Simulation summary

Formula  Case  Method  Remark  Result
In-Zn-O in the amorphous phase (In:Zn at. ratio 2:1)  metal with a share of the trapped electrons at an O vacancy holding one H (charge -1; with two electrons trapped on metals)  LAK ΔSCF on r2SCAN geometries  not checked against measurements; a learned potential made the glass; most sites may ionize in a larger cell; some sites aren't minima in HSE06; some sites include a lasting rearrangement of the glass; most sites are probably less stable than at charge +1  1σ of the In 3d CLS (N = 32 sites with In as that atom) 0.19 eV; 1σ of the Zn 2p CLS (N = 5 sites with Zn as that atom) 0.28 eV
a-In–Ga–Zn–O with cation ratio In:Ga:Zn = 2:3:1  metal with a share of the trapped electrons at interstitial H (charge -1; with two electrons trapped on metals)  r2SCAN ΔSCF  not checked against measurements; a learned potential made the glass; some sites may ionize in a larger cell; some sites aren't minima in HSE06; some sites include a lasting rearrangement of the glass; most sites are probably less stable than at charge +1  1σ of the In 3d CLS (N = 33 sites with In as that atom) 0.32 eV
underdense amorphous InGaZnO4 of density 4.75 g/cm³  metal with a share of the trapped electrons at interstitial H (charge -1; with two electrons trapped on metals)  HSE06 ΔSCF on r2SCAN geometries  not checked against measurements; a learned potential made the glass; some sites may ionize in a larger cell; some sites include a lasting rearrangement of the glass; most sites are probably less stable than at charge +1  1σ of the In 3d CLS (N = 33 sites with In as that atom) 0.37 eV
amorphous In-Ga-Zn oxide (In:Ga:Zn = 2:1:1)  nearest metal to an H on metal at an O vacancy holding one H (charge -1; with two electrons trapped on metals)  r2SCAN ΔSCF  not checked against measurements; a learned potential made the glass; most sites may ionize in a larger cell; some sites include a lasting rearrangement of the glass; most sites are probably less stable than at charge +1  1σ of the In 3d CLS (N = 10 sites with In as that atom) 0.20 eV; 1σ of the Zn 2p CLS (N = 13 sites with Zn as that atom) 0.27 eV